When a surface F atom (bonded to Hf; 0.5 Å below the adsorbate-free surface's top heavy atom; one of 2 alike) beside reacted SF4 (split into F3S (with no bond to the surface) and F (on Hf)) on monoclinic HfO2 (-111) surface after fluorination (18.3 × 10¹⁴ F atoms/cm²) (adsorbed at an areal density of 0.76/nm²) is calculated with r²SCAN on r²SCAN+rVV10 geometries (remark: the surface is metastable, as it has a lower form; other products may be lower), the net Bader charge of the fluorine atom in the ground state is -0.68 e, the atoms-in-molecules (AIM) charge on F with the core vacancy present and its charge counted is 0.04 e and the range of initial-state F 1s core-level shifts among like atoms (max − min) is 0.08 eV.